At the HSE06 + SOC level, a Zn0.3125Cd0.6875Se/Cd0.4375Mg0.5625Se heterostructure on a (001) InP substrate shows an electron barrier from the first layer into the second of 0.447 eV, a hole barrier from the first layer into the second of 0.447 eV, a calculated first layer's gap of 1.56 eV and a calculated second layer's gap of 2.45 eV. At the HSE06 + SOC level, a GaAs/In0.125Ga0.875As heterostructure on a (001) In0.125Ga0.875As substrate shows an electron barrier from the first layer into the second of -0.137 eV, a hole barrier from the first layer into the second of 0.0165 eV, a calculated first layer's gap of 1.17 eV and a calculated second layer's gap of 1.05 eV. At the HSE06 + SOC level, Hg0.1875Zn0.8125Se/MgS on Hg0.1875Zn0.8125Se(001) shows an electron barrier from the first layer into the second of 1.10 eV, a hole barrier from the first layer into the second of 1.66 eV, a calculated first layer's gap of 1.67 eV and a calculated second layer's gap of 4.42 eV. At the HSE06 + SOC level, In0.125Al0.375Ga0.5As/In0.875Al0.125As0.8125P0.1875 on InP(001) shows an electron barrier from the first layer into the second of -0.443 eV, a hole barrier from the first layer into the second of -0.00145 eV, a calculated first layer's gap of 1.22 eV and a calculated second layer's gap of 0.778 eV. At the HSE06 + SOC level, an Al0.3125Ga0.6875N/GaN heterostructure on a (0001) GaN substrate shows an electron barrier from the first layer into the second of -0.333 eV, a calculated first layer's gap of 3.80 eV and a calculated second layer's gap of 3.22 eV. According to HSE06 + SOC, an Al0.5625Ga0.4375As/In0.3125Ga0.6875As0.3125P0.6875 heterostructure on a (001) GaAs substrate has an electron barrier from the first layer into the second of -0.229 eV, a hole barrier from the first layer into the second of -0.0390 eV, a calculated first layer's gap of 1.96 eV and a calculated second layer's gap of 1.69 eV. At the HSE06 + SOC level, a Zn0.5625Cd0.4375Se/Zn0.4375Cd0.4375Mg0.125Se heterostructure on a (001) Zn0.625Cd0.375Se substrate shows an electron barrier from the first layer into the second of 0.0391 eV, a hole barrier from the first layer into the second of 0.0879 eV, a calculated first layer's gap of 1.80 eV and a calculated second layer's gap of 1.93 eV. At the a dielectric-dependent hybrid + SOC level, a β-Al0.75In0.25GaO3/β-Al0.5In0.5GaO3 heterostructure on a (010) β-AlIn0.5Ga0.5O3 substrate shows an electron barrier from the first layer into the second of -0.575 eV, a calculated first layer's gap of 5.47 eV and a calculated second layer's gap of 4.69 eV. At the HSE06 + SOC level, an AlP/AlAs heterostructure on a (110) GaAs0.4P0.6 substrate shows an electron barrier from the first layer into the second of 0.0964 eV, a hole barrier from the first layer into the second of -0.671 eV, a calculated first layer's gap of 2.19 eV and a calculated second layer's gap of 1.62 eV. At the HSE06 + SOC level, an InAs/In0.625Al0.1875Ga0.1875As0.5Sb0.5 heterostructure on a (001) InAs substrate shows an electron barrier from the first layer into the second of 0.567 eV, a hole barrier from the first layer into the second of -0.315 eV, a calculated first layer's gap of 0.300 eV and a calculated second layer's gap of 0.552 eV. According to a dielectric-dependent hybrid + SOC, a β-Al0.25Ga1.75O3/β-AlIn0.25Ga0.75O3 heterostructure on a (001) β-Ga2O3 substrate has an electron barrier from the first layer into the second of 0.362 eV, a calculated first layer's gap of 5.23 eV and a calculated second layer's gap of 5.71 eV. At the HSE06 + SOC level, a Si/Si0.34375Ge0.65625 heterostructure on a (001) Si0.34375Ge0.65625 substrate shows an electron barrier from the first layer into the second of 0.595 eV, a hole barrier from the first layer into the second of -0.349 eV, a calculated first layer's gap of 0.690 eV and a calculated second layer's gap of 0.937 eV. According to HSE06 + SOC, an In0.0625Al0.125Ga0.8125As/GaAs0.8125P0.1875 heterostructure on a (001) GaAs substrate has an electron barrier from the first layer into the second of 0.0785 eV, a hole barrier from the first layer into the second of 0.0219 eV, a calculated first layer's gap of 1.36 eV and a calculated second layer's gap of 1.46 eV. At the HSE06 + SOC level, an In0.9375Al0.0625As0.6875Sb0.3125/GaSb heterostructure on a (001) GaSb substrate shows an electron barrier from the first layer into the second of 0.738 eV, a hole barrier from the first layer into the second of -0.268 eV, a calculated first layer's gap of 0.119 eV and a calculated second layer's gap of 0.589 eV. According to HSE06 + SOC, an InAs/InP heterostructure on a (110) InP substrate has an electron barrier from the first layer into the second of 0.396 eV, a hole barrier from the first layer into the second of 0.613 eV, a calculated first layer's gap of 0.375 eV and a calculated second layer's gap of 1.38 eV. Measurements on the interface of InP with InAs find a conduction band offset of 0.5 eV (InP's edge is the higher). According to HSE06 + SOC, a Si/Si0.8125Ge0.1875 heterostructure on a (001) Si substrate has an electron barrier from the first layer into the second of 0.0546 eV, a hole barrier from the first layer into the second of -0.197 eV, a calculated first layer's gap of 1.12 eV and a calculated second layer's gap of 0.980 eV. According to HSE06 + SOC, In0.0625Al0.9375Sb/Al0.4375Ga0.5625Sb on GaSb(001) has an electron barrier from the first layer into the second of -0.0825 eV, a hole barrier from the first layer into the second of -0.200 eV, a calculated first layer's gap of 1.40 eV and a calculated second layer's gap of 1.12 eV. At the HSE06 + SOC level, an In0.5Ga0.5As/GaAs0.5Sb0.5 heterostructure on a (001) InP substrate shows an electron barrier from the first layer into the second of 0.447 eV, a hole barrier from the first layer into the second of -0.357 eV, a calculated first layer's gap of 0.652 eV and a calculated second layer's gap of 0.741 eV. At the HSE06 + SOC level, a GaAs/Al0.125Ga0.875As0.5625Sb0.4375 heterostructure on a (001) GaAs substrate shows an electron barrier from the first layer into the second of 0.234 eV, a hole barrier from the first layer into the second of -0.534 eV, a calculated first layer's gap of 1.30 eV and a calculated second layer's gap of 1.00 eV. According to HSE06 + SOC, Zn0.375Cd0.625Se/Hg0.5Zn0.1875Cd0.3125Se on InP(001) has an electron barrier from the first layer into the second of -0.740 eV, a hole barrier from the first layer into the second of -0.306 eV, a calculated first layer's gap of 1.62 eV and a calculated second layer's gap of 0.572 eV. According to HSE06 + SOC, Al0.875Ga0.125As0.5625P0.4375/AlAs0.9375P0.0625 on GaAs(001) has an electron barrier from the first layer into the second of 0.126 eV, a hole barrier from the first layer into the second of -0.0399 eV, a calculated first layer's gap of 1.90 eV and a calculated second layer's gap of 1.99 eV. At the a dielectric-dependent hybrid + SOC level, a PbZr0.25Ti0.75O3/KNbO3 heterostructure on a (001) KNbO3 substrate (remark: this method failed a lab check: barrier for electrons) shows an electron barrier from the first layer into the second of -0.390 eV. At the a dielectric-dependent hybrid + SOC level, β-AlGaO3/β-AlIn0.25Ga0.75O3 on β-Ga2O3(001) shows an electron barrier from the first layer into the second of -0.376 eV, a calculated first layer's gap of 6.04 eV and a calculated second layer's gap of 5.71 eV. At the HSE06 + SOC level, a Ge/Si heterostructure on a (110) Si0.75Ge0.25 substrate shows an electron barrier from the first layer into the second of -0.338 eV, a hole barrier from the first layer into the second of 0.958 eV, a calculated first layer's gap of 0.432 eV and a calculated second layer's gap of 1.05 eV. In the lab, the interface of Ge with Si shows a valence band offset of 0.17 eV (in size, Ge grown on crystalline Si, Ge likely amorphous, synchrotron photoemission). In the lab, the interface of Si with Ge shows a conduction band offset of 0.222 eV (in size, 298 K, n-Ge on p-Si heterojunction, capacitance-voltage).